| crystal | space group | system | functional | WF [eV] |
|---|---|---|---|---|
| rhombohedral As1 Sn1 Te3 | No. 160 | 2D sheet, layer count 2 | r²SCAN+rVV10 | 4.98 |